HSE06 ΔSCF on r2SCAN geometries predicts that a complex of a Sn dopant on an In site and the In vacancy in cubic indium phosphide (F4̄3m) (charge -2, atom: P with 3 In at 2.52 to 2.53 Å, 2.2 Å from the defect) (remark: such values missed their lab check, which had only other elements; one k-point can split like atoms by about 0.3 eV) has a core-level P 2p binding-energy shift (relative to the perfect crystal) of -1.08 eV.